First-principles data

[DFT-PBEsol] Ga2AlN2Sb [P3m1]: volume = 16 Å^3/atom
[DFT (r2SCAN)] Ti3Pb [P63/mmc], +1.2% biaxial strain in the (0001) plane: volume = 19 Å^3/atom
[DFT-PBEsol] HfSnGe2O8 [P2/m]: volume = 11 Å^3/atom
[DFT-PBEsol] La2S2Te [I4/mmm], at 6 GPa: lowest q = 0 optical phonon frequency ν_opt (minus sign if imaginary) = 57.03 cm⁻¹
[DFT (LDA)] ordered Zr0.5Ti0.5O2 [P-4m2], at 5 GPa (remark: doubtful): directional harmonic mean hole mass ⟨1/m_h*⟩⁻¹ = 1.506 mₑ
[DFT (LDA)] cesium sodium yttrium chloride (Cs2NaYCl6) [Fm-3m], at 1.5 GPa (remark: doubtful): directional harmonic mean hole mass ⟨1/m_h*⟩⁻¹ = 1.403 mₑ
[RPBE] Si2GeSb4 [P21/m] (remark: doubtful: it includes the strain energy of another functional's geometry): formation enthalpy = 0.3 eV/atom
[PW91] spinel tricobalt tetraselenide (remark: doubtful): spin polarisation in the vicinity of the Fermi level = -3.87 %, highest spin magnetic moment among all atomic sites = 0.175 μ_B
[DFT-PBEsol] CuPt-ordered In0.5Ga0.5Sb [R3m], -2.4% biaxial strain in the (0001) plane: strain energy per atom = 11.82 meV atom⁻¹, mean in-plane normal stress in the tension-positive convention = -2.540 GPa
[PBE+D3(BJ)] BiSbS3, two-dimensional structure: directional harmonic mean hole mass ⟨1/m_h*⟩⁻¹ = 0.720 mₑ
[DFT-PBEsol] Ba3Au2 [R-3], +2% biaxial strain in the (0001) plane: lattice strain Δd/d_0 of the (0001) planes = -1.812 %
[GFN1-xTB (tight binding)] W2S3Se [P-3m1], +1.2% biaxial strain in the (0001) plane: theoretical minimum direct energy gap = 1.712 eV